Simulation summary

formula & symmetry & system & theory & remark & result \\
\hline
gas-phase reaction [Be(OtBu)2]2 → 2 Be(OtBu)2 & - & - & a collision-limit estimate on ωB97M(2)//PBE0-D3(BJ) & not checked against measurements & log10 of the upper-bound first-order rate constant (s⁻¹) in the high-pressure limit at 200 °C -2.6; log10 of the upper-bound first-order rate constant (s⁻¹) in the high-pressure limit at 300 °C 1.7; log10 of the upper-bound first-order rate constant (s⁻¹) in the high-pressure limit at 400 °C 4.7 \\
gas-phase reaction In(NMe2)3 → InH(NMe2)2 + MeN=CH2 & - & - & transition-state theory on CCSD(T)//PBE0-D3(BJ) & not checked against measurements & log10 of the high-pressure-limit unimolecular rate constant k∞ in s⁻¹ at 200 °C -5.0; log10 of the high-pressure-limit unimolecular rate constant k∞ in s⁻¹ at 300 °C -1.7; log10 of the high-pressure-limit unimolecular rate constant k∞ in s⁻¹ at 400 °C 0.5 \\
LaGa2 & P6/mmm & r2SCAN structure & r²SCAN with spin–orbit coupling + Boltzmann transport with a constant relaxation time & the same calculation in r2SCAN missed its lab check on Hall coefficients for a constant mean free path; the lattice has imaginary phonons at 295 K in one or more functionals; a component's sign depends on the scattering that is assumed & low-field Hall coefficient R0 for H ∥ a at T = 295 K 3.27 ×10⁻¹⁰ m³/C; low-field ordinary Hall coefficient RH at 295 K for B ∥ c 1.94 ×10⁻¹⁰ m³/C; ordinary RH at 295 K (low-field limit, directional average, negative if electron-like) 2.83 ×10⁻¹⁰ m³/C \\
a Si dangling bond (backed by three N) near the interface of Si3N4 on the polar faces of GaN & - & 5.1 Å into the amorphous Si3N4 from interface 2, the N face, (000-1), of GaN against Si3N4 & r²SCAN & one site in one model; shallow levels aren't counted & most stable defect charge state with the Fermi energy at the valence-band maximum of GaN 1 e; q (EF at GaN CBM) 0.00 e \\
conversion of adsorbed CH3NC(CH3)NC and adsorbed oxygen into adsorbed CH2NC(CH3)NC and adsorbed OH on Ir(111) & - & - & optB88-vdW//rev-vdW-DF2 & not checked against measurements & reaction energy for separately adsorbed reactants and products -0.07 eV \\
In-Ga-Zn oxide (amorphous, 1:3:6 metal atomic ratio) & - & O atom (neighbours Zn at 1.90 Å (which has 4 O), Zn at 1.92 Å (4 O), Zn at 2.14 Å (4 O), In at 2.15 Å (5 O)), melt-quench model no. 4, without defects, 1 eV smearing, energy calibration from the experimental ZnO peak position & r²SCAN with half a core hole & such values missed their lab check; a learned potential made the glass & oxygen K-edge XAS onset (0.25 Mb cross-section threshold) 532.24 eV; centroid energy of the O K-edge absorption spectrum between 528 and 548 eV 538.69 eV; energy of the 1st of 3 peaks in the oxygen K-edge X-ray absorption spectrum 534.4 eV; energy of the 2nd of 3 peaks in the O K-edge XANES 537.0 eV; O K-edge XANES peak position (peak 3 of 3) 545.4 eV \\
wurtzite BeO & P63mc & H on O's site, charge +1, no free-carrier scattering, 1e20 defects/cm³, averaged over directions & HSE06 (partly with r²SCAN force constants) + T-matrix and Boltzmann transport & the same calculation in r2SCAN missed its lab check on dopants that give free carriers; the defect's scattering is probably a little low & LTC at 300 K with a 20 nm boundary MFP 45.3 W/mK; LTC at 300 K with a 100 nm boundary MFP 98.8 W/mK; LTC at 300 K with a 1000 nm boundary MFP 160 W/mK \\
Mo in place of one Ru atom in the top plane of the Ru(10-11) surface & - & - & RPBE on rescaled rev-vdW-DF2 geometries & the same calculation in rev-vdW-DF2 missed its lab check on pure metals & formation energy of substitutional Mo on the Ru site (referenced to the elemental solids) -0.10 eV; energy of the impurity at this site relative to the same kind of site 4.4 Å deep (negative means more stable here) 0.16 eV \\
the reaction cyclo[CCHCHCHCH]* → cyclo[CCCHCHCH]* + H* on Al/Sc-terminated Al3Sc(111) & - & - & rev-vdW-DF2 & not checked against measurements & reaction energy for separately adsorbed reactants and products -0.12 eV \\
adsorbed Rh atom on Al-terminated RhAl(100) (CsCl type) & - & unreconstructed, termination with the lowest surface energy & PBEsol & the same calculation in r2SCAN missed its lab check on pure metals' adatoms; this ideal face wouldn't be stable in equilibrium & activation energy for migration 1.08 eV \\
monoclinic HfO2 & P21/c & Te on O's site, on the O site with 3 Hf neighbours at a mean 2.08 Å, net spin 0 μB at charge +2 and 1 μB at charge +1 & HSE06 + one-dimensional multiphonon theory & it has rearranged away from the named sites; one charge is never the lowest (negative U); from an extrapolated curve; other routes probably dominate; depends on where the coupling is taken; such values missed their lab check badly, and real capture can be far faster & direct non-radiative multiphonon capture cross-section for electrons at 300 K, defect initially in charge state +2 2.3e-19 cm²; direct non-radiative multiphonon capture cross-section for electrons at 150 K, defect initially in charge state +2 1.3e-19 cm²; direct non-radiative multiphonon capture cross-section for electrons at 450 K, defect initially in charge state +2 3.4e-19 cm²; electron capture coefficient Cn at 300 K by direct multiphonon capture, initial charge state +2 2.1e-12 cm³/s; local Arrhenius activation energy of the electron-capture cross-section σn at about 300 K, trap charge +2 before capture 0.03 eV \\
InY3C & #221 & at the r2SCAN equilibrium geometry & HSE06 + Boltzmann transport with a constant relaxation time & the same calculation in r2SCAN missed its lab check on Hall coefficients for a constant mean free path; its Fermi surface is small, so slight doping could change this greatly & ordinary Hall effect (OHE) coefficient at 295 K (weak field, negative for electrons) -198 ×10⁻¹⁰ m³/C \\